Calculated properties

Task: estimate the rev-vdW-DF2//r²SCAN+rVV10 result for the etch step (*Si)(*SiH)2Si• + Cl2(g) → (*Si)(*SiH)2SiCl + Cl(g) (the dangling bond taking Cl from Cl2) on Si(110), with one H on each top Si atom (1.25 nm² cell) (remark: r2SCAN+rVV10 missed its lab check on barriers; no saddle was found; other bonds change too; semilocal DFT tends to lower or remove radicals' barriers; the barrier from the intact adsorbed state is unknown).
Answer: overall activation barrier including desorption (largest uphill energy difference from any state to a later one) 1.75 eV

Task: estimate the result of a collision-limit estimate on PBE0-D3(BJ) for the gas-phase reaction AlMeCl2(SMe2) → AlMeCl2 + Me2S (remark: not checked against measurements).
Answer: common logarithm of an upper bound on the high-pressure-limit rate constant in s⁻¹ at 200 °C 6.6, common logarithm of an upper bound on the high-pressure-limit rate constant in s⁻¹ at 300 °C 8.6 and common logarithm of an upper bound on the high-pressure-limit rate constant in s⁻¹ at 400 °C 10.1

Task: estimate the CCSD(T) with measured sublimation enthalpies and rev-vdW-DF2's formation energy of the solid result for the reaction TiCl4(g) + 8 SiH3Cl(g) → TiSi2(s) + 6 SiH2Cl2(g) + 6 H2(g).
Answer: ΔH_298K for the reaction -1.51 eV

Q: What does r²SCAN-D4/SMD//B3LYP-D4 with no outer waters give for the aqueous conversion of [Zr(C2H5O2)(OH)(H2O)5]²⁺ (distorted capped octahedral, singlet, ligand bound by 1 alcohol O, protonated at alcohol O) to [Zr(C2H5O2)(OH)(H2O)6]²⁺ (dodecahedral, singlet, ligand bound by 1 alcohol O, protonated at alcohol O) (balanced by liquid water; ligand, in any protonation state: ethylene glycol) (remark: not checked against measurements)?
A: The ΔG°(25 °C) is 9.2 kJ/mol.

Task: estimate the optB88-vdW//rev-vdW-DF2 result for dissociation of adsorbed MoF into adsorbed Mo and F on Si-terminated Mo3Si(110) precovered with 14.8 Si per nm² (supercell area of 1.35 nm²) (remark: the same calculation in rev-vdW-DF2 missed its lab check on clean surfaces' barriers; the surface itself rearranges; the layer has a lower arrangement that the search missed; the barrier may be too high, as the path starts above the reactants' lowest state; the saddle has no imaginary mode on a rigid slab; a lower path, on which other bonds change too, may exist).
Answer: activation barrier relative to the adsorbed reactant 0.78 eV

Q: What does rev-vdW-DF2 give for the reaction Si2Cl6* → 2 SiCl3* on Si-terminated PtSi(011) (axes b < a < c) precovered with 15.8 Si per nm² (supercell area of 1.58 nm²) (remark: the search may have missed a lower arrangement of the layer; DFT didn't follow the whole path)?
A: The breaking Si–Si bond length in the transition state is 2.98 Å, the ν_imag of the transition state (magnitude, slab frozen) is 68 1/cm, the q_Bader(ads) at the TS is -0.73 e and the ΔE_ZPE‡ for the forward reaction is -0.04 eV.

Q: What does HISS give for a regular As–As bond with a single additional F atom, near the Al2O3/As-terminated GaAs(001) interface (in the GaAs, 1.0 Å away from interface 1 with Al2O3, top (001) face, arsenic termination) (remark: one site in one model; the passivant doesn't stay bonded at the defect; the defect moves or rebonds away from this site; includes a wider rearrangement of the stack; not checked against measurements)?
A: The energy required to remove the F atom to a free neutral atom at fixed defect charge -1 is 6.37 eV, the F binding energy Eb (free-atom reference, EF at the GaAs VBM, positive = bound) is 4.67 eV, the energy released on binding a free F atom with the Fermi level in the middle of the GaAs band gap is 5.48 eV and the E_bind(F) (isolated-atom reference, exothermic positive, EF = E_CBM of GaAs) is 6.29 eV.

Q: What does DFT-r2SCAN give for a Si dangling bond (backed by one Ge, one O and one Si) near the interface of SiO2 on Si0.5Ge0.5(001) strained to Si (0.7 Å into the Si0.5Ge0.5 from interface 2, total charge 0, reaction: Si-H + H2O → Si-OH + H2) (remark: one path at one site in one model; an end point may not be fully relaxed; only H's modes are counted; not checked against measurements)?
A: The zero-point energy contribution to the forward reaction barrier for hydrogen (¹H) is -0.145 eV, the forward-barrier shift from zero-point motion with deuterium is -0.103 eV, the zero-point energy correction to the reverse barrier for hydrogen is -0.016 eV, the change in reverse barrier height due to zero-point energy, D case is -0.011 eV, the ZPE correction to the reaction energy (H) is -0.129 eV and the reaction-energy shift from zero-point motion for ²H is -0.092 eV.

Task: estimate the RPBE result for TaAl3 (space group I4/mmm) (D022 structure, shear on the (001) plane in the [010] direction, remaining stresses relaxed to zero).
Answer: true (Cauchy) shear stress when sheared by 21% 14.8 GPa

Q: What does HSE06 on r²SCAN+rVV10 geometries give for wurtzite GaN with 8.33% Mg and 8.33% Hf on the cation sublattice ((0001) film, equibiaxial strain 0%, one SQS realization (Ga40Mg4Hf4N48), lowest unconstrained path found for polarization switching in 48 f.u.) (remark: not checked against measurements)?
A: The energy barrier for polarization reversal is 95.3 meV per formula unit.

Q: What does DFT-HSE06 give for oxygen interstitial close to the amorphous Al2O3/amorphous InGaZn4O7 interface (0.7 Å into the amorphous Al2O3 from interface 1, bonded to 1 Al + 3 Zn at charge +1, bonded to 1 Al + 1 Ga + 1 Zn at charge -2) (remark: one site in one model; the defect moves or rebonds away from this site; not converged with the cell's size; this method missed its lab check; includes rebonding)?
A: The ΔQ = (Σ mi ΔR_i²)^½ between charge states 0 and -2 is 13.5 amu^½ Å.

Task: estimate the HSE06 ΔSCF on r²SCAN+rVV10 geometries result for a surface Al atom (bonded to 4 O, and to N of the adsorbate; 1.7 Å below the adsorbate-free surface's top heavy atom) beside intact adsorbed SiH2(NEt2)2 on amorphous Al2O3 surface with OH at an areal density of 7.2 nm⁻² (θ = 0.45 nm⁻²) (remark: its lab check passed, but had no case like this; one small patch, and a learned potential made the glass; the surface is metastable, as it has a lower form).
Answer: XPS chemical shift of Al 2p3/2 from the substrate component 0.60 eV

Task: estimate the DFT-r2SCAN result for an O atom (neighbours Ga at 1.84 Å (which has 5 O), In at 2.03 Å (5 O), In at 2.15 Å (6 O)) in In-Ga-Zn oxide (amorphous, 3:2:1 metal atomic ratio) (melt-quench model no. 4, without defects) (remark: not checked against measurements; a learned potential made the glass).
Answer: O 1s binding energy shift without final-state effects, relative to the O average in the defect-free film -0.31 eV

Q: What does CCSD(T)//ωB97X-D3(BJ) give for the gas-phase dissociative ionization e⁻ + InBr3(SMe2) → InBr3 + Me2S⁺ + 2 e⁻ (remark: not checked against measurements)?
A: The 0 K thermochemical threshold energy is 9.74 eV.

Task: estimate the HSE06 on r²SCAN geometries result for an O atom (bonded to 4 In at 2.07 to 2.40 Å) in amorphous indium zinc oxide with an atomic In:Zn ratio of 5:1 (melt-quench model no. 5, without defects) (remark: such values missed their lab check; a learned potential made the glass).
Answer: C_Q(¹⁷O) 2.02 MHz

Task: estimate the LAK on r²SCAN geometries result for an O atom (bonded to 2 In, 1 Ga and 1 Zn; 2.79 Å from the defect) at an O vacancy holding two H (charge +2; as one H on metal and a hydroxyl; the missing O was bonded to 2 In and 1 Zn; nearest metals In at 1.8 Å, Zn at 2.5 Å, Zn at 2.7 Å, In at 2.8 Å and Zn at 3.2 Å) in In-Ga-Zn oxide (amorphous, 2:1:2 metal atomic ratio) (remark: such values missed their lab check; a learned potential made the glass; the structure isn't a minimum in HSE06; includes a lasting rearrangement of the glass; the sign means little, as η is near 1).
Answer: C_Q(¹⁷O) 3.54 MHz

Q: What does DFT-HSE06 give for a germanium monovacancy near the interface of GeO2 with the (001) face of germanium (2.1 Å into the Ge from interface 1, Ge coordination 4) (remark: one site in one model; the defect moves or rebonds away from this site; this method missed its lab check)?
A: The isotropic part of the 73Ge hyperfine tensor at the atom with the largest spin, charge state -1 is -217.6 MHz.

Q: What does r²SCAN molecular dynamics give for one impact of a neutral 25 eV Ar atom on bare amorphous InGaZnO4 (incident along the normal, on a line that passes 0.86 Å from O 2.0 Å below the top and 1.02 Å from Zn 2.0 Å below the top, slab at 0 K, depths below the host's highest atom, negative above it) (remark: one trajectory, not a mean; a learned potential made the glass)?
A: The depth z of the projectile 70.7 fs into the simulation is 0.43 Å, the depth z of the projectile 88.7 fs into the simulation is -0.12 Å, the depth z of the projectile 106.7 fs into the simulation is -0.69 Å, the depth z of the projectile 124.7 fs into the simulation is -1.26 Å and the depth z of the projectile 142.5 fs into the simulation is -1.82 Å.

Task: estimate the r²SCAN on r²SCAN+rVV10 geometries result for a surface O atom (bonded to Ta, and to Al of the adsorbate; 1.2 Å below the adsorbate-free surface's top heavy atom) beside the adsorbed product of the step O-H* + AlEt3 → O-AlEt2* + C2H6 on amorphous Ta2O5 surface with OH at an areal density of 4.7 nm⁻² (θ = 0.79 nm⁻²) (remark: one small patch, and a learned potential made the glass; the surface is metastable, as it has a lower form; the product may have lower forms).
Answer: initial-state Bader charge of O (no core hole) -1.27 e and Bader charge on core-ionised O, counting the hole's positive charge -0.77 e

Q: What does DFT-r2SCAN give for an O atom (bonded to 1 In and 3 Ga; 3.63 Å from the defect) at interstitial H (charge +1; as a hydroxyl; nearest metals In at 2.3 Å, In at 2.6 Å, In at 2.7 Å, In at 2.7 Å and Ga at 3.0 Å) in amorphous indium gallium oxide with an atomic In:Ga ratio of 2:1 (remark: such values missed their lab check; a learned potential made the glass)?
A: The C_Q(¹⁷O) is 2.55 MHz and the η (EFG) is 0.46.

Task: estimate the rev-vdW-DF2 result for SiHOC(CH3)(CHC(CH3)(O))* → SiH* + acac* on Ir(100) (acac: acetylacetonate) (remark: this method missed its lab check).
Answer: activation barrier relative to the adsorbed reactant 0.28 eV

Task: estimate the PBEsol ΔSCF on r²SCAN+rVV10 geometries result for a C atom (in C5H9N2, which has no bond to the surface; bonded to 3 H and N; C-N 1.45 Å) of reacted 1,3-dimethylimidazol-2-ylidene (turned into C5H9N2 (with H from the slab, with no bond to the surface)) on amorphous SiO2 with surface densities of 2.1 OSi(CH3)3 and 2.1 OH per nm² (θ = 0.69 nm⁻²) (remark: its lab check passed, but had no case like this; one small patch, and a learned potential made the glass; the surface is metastable, as it has a lower form; other products may be lower).
Answer: C 1s core ionization energy (relative to the vacuum level of the surface with no adsorbate, calibrated using one experimental peak) 292.22 eV

Task: estimate the DFT-r2SCAN result for As substituting for Al (As_Al) in AlN (total magnetization (μB): 0 for q = 0, 1 for q = -1) (remark: one charge is never the lowest (negative U)).
Answer: ΔQ in the one-dimensional configuration coordinate diagram (0/-1) 3.46 amu^½ Å and largest single-atom relaxation between charge states 0 and -1 0.37 Å

Task: estimate the rev-vdW-DF2 result for CCCHCHO adsorbed on the Rh (100) facet (remark: this method missed its lab check).
Answer: formation energy referenced to gas-phase CH4, H2O and H2 4.27 eV